Q: What does TM give for orthorhombic InLaSe<sub>2</sub> in Pmc2<sub>1</sub> (remark: doubtful: the gap is so narrow that the bands may be crossed or inverted)?
A: The computed band gap is 0.03 eV.